{"compound": "elementary step cyclo[C(CH(CH3)2)CH2CH2C(CH3)CHCH]* -> cyclo[C(CH(CH3)2)CHCH2C(CH3)CHCH]* + H* on the Ru(0001) surface", "method": "RPBE//rev-vdW-DF2", "remark": "not checked against measurements", "reaction energy (each species adsorbed separately) [eV]": -0.68}
{"compound": "dissociation of adsorbed CH3CH2C into adsorbed CH3CHC and H on Co(0001)", "method": "RPBE//rev-vdW-DF2", "remark": "not checked against measurements", "reaction energy (each species adsorbed separately) [eV]": 0.24}